Simulation summary

## Ga6AuY [P4/mmm, tetragonal]
r2SCAN meta-GGA results
Y 4d orbital occupancy per atom: 2.0
Y 4d-band center vs. EF (occupied states): -2.80 eV
Au 5d orbital occupancy per atom: 9.5
Au 5d-band center vs. EF (occupied states): -6.08 eV
Ga 4s orbital occupancy per atom: 1.1
Ga 4s-band center vs. EF (occupied states): -7.00 eV

## BiAgTeSe [P63mc, hexagonal]
r²SCAN+rVV10 results
Ag 4d orbital occupancy per atom: 9.9
normalized first moment of the occupied Ag 4d projected density of states about the VBM: -3.62 eV
Bi 6s orbital occupancy per atom: 2.0
normalized first moment of the occupied Bi 6s projected density of states about the VBM: -10.45 eV
Bi 6p orbital occupancy per atom: 2.4
Te 5s orbital occupancy per atom: 1.8

## Re2ZnO8 [P-3m1, trigonal]
r²SCAN+rVV10 results
Zn 3d orbital occupancy per atom: 9.9
normalized first moment of the occupied Zn 3d projected density of states about the VBM: -3.32 eV
Re 5d orbital occupancy per atom: 3.9
normalized first moment of the occupied Re 5d projected density of states about the VBM: -4.23 eV
O 2p orbital occupancy per atom: 4.8
normalized first moment of the occupied O 2p projected density of states about the VBM: -2.08 eV

## ScZrAu [Pnma]
r2SCAN meta-GGA results
Sc 3d orbital occupancy per atom: 1.8
Sc 3d-band center vs. EF (occupied states): -1.83 eV
Zr 4d orbital occupancy per atom: 3.2
Zr 4d-band center vs. EF (occupied states): -2.32 eV
Au 5d orbital occupancy per atom: 9.4
Au 5d-band center vs. EF (occupied states): -5.83 eV

## C6H6IKO4S [P21/c, monoclinic]
r²SCAN+rVV10 results
O 2p orbital occupancy per atom: 4.9
normalized first moment of the occupied O 2p projected density of states about the VBM: -2.98 eV
S 3p orbital occupancy per atom: 1.5
normalized first moment of the occupied S 3p projected density of states about the VBM: -6.49 eV
I 5p orbital occupancy per atom: 4.9
normalized first moment of the occupied I 5p projected density of states about the VBM: -1.28 eV

## Cs2B2S3O13 [P21/c, monoclinic]
r2SCAN meta-GGA results
Cs 5p orbital occupancy per atom: 6.0
normalized first moment of the occupied Cs 5p projected density of states about the VBM: -5.26 eV
B 2p orbital occupancy per atom: 1.1
normalized first moment of the occupied B 2p projected density of states about the VBM: -6.67 eV
S 3p orbital occupancy per atom: 1.3
normalized first moment of the occupied S 3p projected density of states about the VBM: -6.17 eV

## Pd14NiV [P4/mmm, tetragonal]
r2SCAN meta-GGA results
V 3d orbital occupancy per atom: 3.6
V 3d-band center vs. EF (occupied states): -2.16 eV
Ni 3d orbital occupancy per atom: 8.7
Ni 3d-band center vs. EF (occupied states): -1.96 eV
Pd 4d orbital occupancy per atom: 9.3
Pd 4d-band center vs. EF (occupied states): -2.72 eV

## Al2AgIr2CoTi2 [P-4m2, tetragonal]
r2SCAN meta-GGA results
Ag 4d orbital occupancy per atom: 9.7
Ag 4d-band center vs. EF (occupied states): -6.07 eV
Al 3p orbital occupancy per atom: 2.6
Al 3p-band center vs. EF (occupied states): -3.92 eV